First-principles data

* monoclinic ZrSnS4 [P2/m, #10], nanosheet, 1L: r²SCAN+rVV10 ionization energy 6.9 eV